First-principles data

compound & symmetry & case & theory & remark & result \\
\hline
hafnium carbide (HfC) & Fm$\bar{3}$m, no. 225 & vacancy-mediated migration of Na, on Hf's site, paired with a vacancy of Hf & PBEsol on r2SCAN geometries & the same calculation in r2SCAN missed its lab check; a lower path may be missing & activation energy of diffusion at a fixed vacancy concentration 2.72 eV \\
non-crystalline In-Ga oxide of metal composition In:Ga = 1:2 & - & O atom (bonded to 1 In and 2 Ga; 3.57 Å from the defect) at interstitial H (charge -1; as a hydroxyl; nearest metals In at 2.5 Å, In at 2.5 Å, In at 2.5 Å, Ga at 2.9 Å and Ga at 3.1 Å) & LAK on r2SCAN geometries & such values missed their lab check; a learned potential made the glass; metals trap two of the electrons, and in HSE06 such forms are almost never as stable as charge +1; includes a lasting rearrangement of the glass & C_Q(¹⁷O) 3.05 MHz \\
β-silicon nitride & - & H at the N position, 2c (on the threefold axis) N site, charge -2, H relaxed off the site, like an interstitial beside a vacancy, no free-carrier scattering, 1e20 defects/cm³, 300 K, relaxation-time approximation & HSE06 (partly with r2SCAN force constants) + T-matrix and Boltzmann transport & the same calculation in r2SCAN missed its lab check on dopants that give free carriers; the defect's scattering is probably a little low; this method makes the pure crystal's conductivity far too high; rough, as an atom is too loosely held to be harmonic & phonon frequency f_50 at 50% of the accumulated κ$_{ph}$ 3.2 THz; Λ$_{ph}$ at 50% cumulative κ$_{ph}$ 340 nm \\
beta-gallium oxide & - & Fe-Zr pair (Fe$_{Ga}$–Zr$_{Ga}$), charge +1, spin 5/2, on the Ga site with 6 O at a mean 2.00 Å and the Ga site with 6 O at a mean 2.00 Å, about C1 symmetry, nucleus: Fe with 6 O at 1.92 to 2.18 Å, part of the defect and with the most spin & HSE06 hybrid DFT & transition-metal guests' couplings missed their lab check; the orbital term is left out, and may be large & ⁵⁷Fe Fermi contact coupling -20.9 MHz; iron-57 axial hyperfine constant (A∥ − A$_{iso}$)/2 0.08 MHz \\
silicon carbodiimide nitride (Si$_2$CN$_4$) & Aea2, no. 41 & Cd at the C position & DD-RSH-CAM & a further charge may be stable; the carriers may be the host's own; a charge may not be stable & most positive stable charge state 4 e \\
single Cu adatom on Rh(111) covered by one pseudomorphic Co layer & - & - & GGA-PBEsol & not checked against measurements; the added element's arrangement is assumed & hopping diffusion barrier E$_{hop}$ along the lowest-barrier direction 0.100 eV; activation barrier for atomic exchange between the adatom and the surface layer 0.562 eV \\
amorphous multicomponent oxide with In, Ga and Zn cations in a mole ratio of 2:1:3 & - & O atom (bonded to 2 Ga and 1 Zn; 2.57 Å from the defect) at an O vacancy (charge +2; the missing O was bonded to 1 Ga and 3 Zn; nearest metals Zn at 2.2 Å, Ga at 2.2 Å, Zn at 2.2 Å, Zn at 2.6 Å and Ga at 3.2 Å) & LAK on r2SCAN geometries & such values missed their lab check; a learned potential made the glass; includes a lasting rearrangement of the glass & C_Q(¹⁷O) 4.99 MHz \\
diamond-cubic Ge & Fd-3m & Au on Ge's site, at the measured lattice, charge -2, spin 1/2, about Cs symmetry, nucleus: Ge with 4 Ge at 2.43 to 2.46 Å, 6.12 Å from the atom with the most spin & DD-PBE0 on HSE06 geometries & sensitive to the k-mesh & site spin magnetisation (Voronoi-cell integration) 0.015 electrons \\
reaction SiH2Cl2* → SiHCl2* + H* on Si-terminated MnP-type RhSi(011) (axes b < a < c) precovered with 4.4 CH2CHCH2 per nm² & - & 1.58 nm² cell & RPBE//rev-vdW-DF2 & the layer rearranges into a higher form than its reference, and a lower one may exist; DFT didn't follow the whole path; the reactant is unbound in this method, so this means little & transition-state energy relative to the adsorbed reactant 2.33 eV \\
homogeneous gas-phase protolytic reaction between Hf(NH$_2$)$_3$Cl and NH$_3$ producing Hf(NH$_2$)$_4$ and HCl & - & - & collision-limit rate theory on ωB97M-V//ωB97X-D3(BJ) & this method missed its lab check on rates; no saddle was found, and the real rate may be far lower & log₁₀ of the upper-bound fraction of reactive collisions at 100 °C (infinite-pressure limit) -15.1; log₁₀ of the upper-bound fraction of reactive collisions at 200 °C (infinite-pressure limit) -11.8; log₁₀ of the upper-bound fraction of reactive collisions at 300 °C (infinite-pressure limit) -9.7; log₁₀ of the upper-bound fraction of reactive collisions at 400 °C (infinite-pressure limit) -8.2 \\
GaAlAs$_2$:C (P-4m2, [C] = 3.4×10²⁰ cm⁻³, 3.12% of Al sites) & - & ordered alloy, periodic array of neutral dopants, at the undoped r2SCAN lattice, no spin-orbit coupling & TASK on r2SCAN geometries & not checked against measurements & calculated mean energy of the majority-spin in-gap impurity band above the valence band maximum 1.32 eV; calculated lower edge of the spin-up (majority) impurity band in the bandgap relative to E$_V$ 0.98 eV; calculated top of the spin-up (majority) in-gap impurity band, referenced to the valence band top 1.42 eV; fractional occupation of the majority-spin impurity band in the band gap 91 %; C-projected weight of the in-gap impurity band (majority spin) 22 %; total projected weight on C's neighbors of the in-gap impurity states in the majority spin channel 40 % \\
amorphous multicomponent oxide with In, Ga and Zn cations in a mole ratio of 3:2:1 & - & O atom (bonded to 3 In; 2.91 Å from the defect) at an O vacancy holding one H (charge -1; as H on metal; the missing O was bonded to 2 In, 1 Ga and 1 Zn; nearest metals Ga at 1.9 Å, Zn at 2.1 Å, In at 2.2 Å, In at 2.4 Å and In at 3.6 Å) & r2SCAN meta-GGA & not checked against measurements; a learned potential made the glass; it may ionize in a larger cell; metals trap two of the electrons, and in HSE06 such forms are almost never as stable as charge +1; without the cell's charged background, about 0.2 eV higher per unit of positive charge; with the core hole its sign may differ & initial-state O 1s binding energy relative to the average for oxygen in the defect-free film -0.42 eV; O 1s binding energy shift in the initial-state approximation, relative to the same atom without the defect -0.30 eV \\
(0001) face of ruthenium with 25% of its hcp hollows filled by oxygen in a 2×2 superstructure & - & N atom (in C8H20N2Si; bonded to 2 C and Si, and to Ru of the surface) of reacted SiH2(NEt2)2 (split into C8H20N2Si (on O and Ru) and 2 × H (on Ru)), coverage 0.57 per nm² & RPBE ΔSCF on r2SCAN+rVV10 geometries & its lab check passed, but had no case like this; other products may be lower & N 1s BE (vs. E$_F$, one-point calibration to experiment) 398.55 eV \\
reduced-density amorphous InGaZnO$_4$ (ρ = 5.24 g cm⁻³) & - & Ga atom (bonded to 4 O; 4.00 Å from the defect) at an O vacancy (charge +2; the missing O was bonded to 1 In, 1 Ga and 1 Zn; nearest metals Zn at 1.8 Å, In at 2.3 Å, Ga at 2.5 Å, Ga at 3.5 Å and In at 4.0 Å) & r2SCAN meta-GGA & not checked against measurements; a learned potential made the glass; includes a lasting rearrangement of the glass; without the cell's charged background, about 0.2 eV higher per unit of positive charge; with the core hole its sign may differ & initial-state Ga 1s binding energy relative to the average for gallium in the defect-free film -0.10 eV; Ga 1s binding energy shift in the initial-state approximation, relative to the same atom without the defect -0.17 eV \\
HfZrO4 & Pc & Y on Zr's site, net spin 1 μB at charge 0 and 0 μB at charge -1 & r2SCAN meta-GGA & the same atoms are lower as another defect; the host also self-traps holes; from an extrapolated curve; such barriers missed their lab check, and real ones can be far lower & classical hole trapping barrier from configuration-coordinate potential energy curves, defect charge -1 before capture 0.17 eV; Marcus barrier for valence-band hole capture by the -1 charge state 0.18 eV \\
first TS of the aqueous Sn(OH)F$_2$-OSn(OH)$_3$ + HF reaction (Sn-O bond breaking, cluster model of SnO$_2$) & - & 3 further explicit waters, etchant at 1 mol/L, a path on which the metal first binds the new group; at this point: Sn-F forms & ωB97M-V/SMD//B3LYP-D4 & - & Sn–O(leaving group) Wiberg bond index 0.49; IAO partial charge of the central Sn 2.08 e; IAO charge q(O) of the leaving atom -0.84 e \\